Task: estimate the PBEsol result for a (101) slab of Fe₈Si (I4/mmm, tetragonal) (film 6.2 angstroms in thickness).
Answer: WF 4.3 eV